DFT results

Q: What does RPBE on rescaled r2SCAN geometries give for C trapped at a vacancy of Nb in NbSi2 (P6222) (remark: not checked against measurements)?
A: The log₁₀(N_vac/N_host) for a trapped C fraction of 0.5 at T = 100 °C is -13.5, the log₁₀(N_vac/N_host) for a trapped C fraction of 0.5 at T = 400 °C is -7.9 and the log₁₀(N_vac/N_host) for a trapped C fraction of 0.5 at T = 800 °C is -5.3.

Q: What does r2SCAN+rVV10 on rescaled r2SCAN geometries give for C trapped at a vacancy of W in WN (Pm-3m) (remark: not checked against measurements)?
A: The log₁₀(N_vac/N_host) for a trapped C fraction of 0.5 at T = 100 °C is -15.4, the log₁₀(N_vac/N_host) for a trapped C fraction of 0.5 at T = 400 °C is -9.0 and the log₁₀(N_vac/N_host) for a trapped C fraction of 0.5 at T = 800 °C is -6.0.

Task: estimate the r²SCAN result for C trapped at a vacancy of Ru in RuO2 (P42/mnm) (remark: not checked against measurements; run without spin, though r2SCAN would give the crystal moments).
Answer: log₁₀(N_vac/N_host) for a trapped C fraction of 0.5 at T = 100 °C -57.5, log₁₀(N_vac/N_host) for a trapped C fraction of 0.5 at T = 400 °C -32.1 and log₁₀(N_vac/N_host) for a trapped C fraction of 0.5 at T = 800 °C -20.3